Calculated properties

formula, symmetry, system, lab value, functional, result
HfO2, No. 164, -, HfO2 (phase not stated): formation enthalpy -1118 kJ/mol (298 K), r2SCAN, E_f -3.5 eV per atom
BaCdTe2, No. 186, -, -, r2SCAN, volume 40 Å³ per atom
Ba2S3, Ibam, -, "Ba2S3 (I41md): density 4.13 g/cm³ (single crystal, X-ray density, X-ray diffraction)", r2SCAN+rVV10, theoretical density 3.57 g/cm^3; energy relative to competing phases 311 meV per atom; energy of cohesion 4.42 eV per atom
Cu4CdIn, No. 216, -, -, r2SCAN, theoretical density 9.20 g/cm^3; energy relative to competing phases 6 meV per atom; energy of cohesion 3.19 eV per atom; D(EF) 0.39 per eV per atom
Lu5Pb3, P63/mcm, -, -, r2SCAN+rVV10, volume 27 Å³ per atom
defect chalcopyrite ZnGa2Te4, -, "temperature: 300, bands: hse06, carriers: electrons, doping: 19", -, "strained cells' levels (r2SCAN, without spin-orbit coupling)", electron DP constant 1.3 eV
SrRhSi, No. 129, -, -, r2SCAN+rVV10, magnetic moment 0.0 μB per atom
CuZnAsSe4, No. 82, -, -, r2SCAN+rVV10, E_f -0.3 eV per atom
Pb2GeCl6, No. 14, -, -, HSE06, calculated minimum vertical gap between the valence and conduction bands 4.52 eV
CsLi(N3)2, No. 122, -, -, r2SCAN+rVV10, mean refractive index change per unit pressure 28.30 10⁻³ per GPa; largest longitudinal-mode acousto-optic figure of merit 38.6 10⁻¹⁵ s³/kg; maximum Brillouin figure of merit n⁷p²/(ρv) 645 10⁻⁹ m² s/kg
Sr2Zn3, No. 63, "wavelength: 555, thickness: 10", -, "PBEsol, from the optical spectrum", Drude plasma energy ħω_p 4.07 eV
LiMgSb, No. 129, -, -, r2SCAN, magnetic moment 0.0 μB per atom
BiClF2, Cm, -, -, vdW-DF-cx, volume 21 Å³ per atom
PbTeI6, R-3, -, -, HSE06 with spin-orbit coupling, "ΔE_valley (VBM, HSE06) 0.000 meV"
ZnC2, No. 187, -, -, r2SCAN+rVV10, theoretical density 4.51 g/cm^3; energy relative to competing phases 40 meV per atom; energy of cohesion 5.66 eV per atom; D(EF) 0.09 per eV per atom
RaPt2P, P4/nmm, -, -, r2SCAN+rVV10, volume 23 Å³ per atom
Li12In4AsP7, No. 5, -, -, r2SCAN, theoretical density 3.16 g/cm^3; energy relative to competing phases 0 meV per atom
CaMg2Au4, I4/mmm, -, -, "phonons alone in PBEsol, at 300 K", electronic mean free path ℓ at T = 300 K 16.9 nm
Heusler ScPd2In, No. 225, -, -, PBEsol, magnetic moment 0.0 μB per atom
Li2SnI6, No. 162, -, -, r2SCAN+rVV10, magnetic moment 0.0 μB per atom
Cs2TlSb, Fm-3m, -, -, "HSE06, of the electrons alone, at long wavelengths", n_max − n_min 0.000; refractive index 4.470
NaCo2As2, No. 139, element: Na, -, "PET-OMat, harmonic, on a structure that the potential relaxed and DFT didn't", MLIP-predicted per-axis RMS thermal displacement of Na atoms at 298 K 0.163 Å
InGa2Se3, No. 8, -, -, r2SCAN+rVV10, maximum eigenvalue of the hole effective-mass tensor 1.68 m₀; vertical energy spacing from the valence band edge to the next band below 1.26 eV; minimum interband spacing to the next-higher band over near-edge electron states 0.74 eV; minimum energy spacing between the highest and second-highest valence bands near the band edge 1.16 eV; mean effective mass m* of the heavier charge carrier 0.36 m₀
Cs2U2O7, No. 12, "gap: HSE06, wavelength: 589, thickness: 500", -, PBEsol, calculated Kane parameter Ep for the transition across the lowest direct bandgap 0.00 eV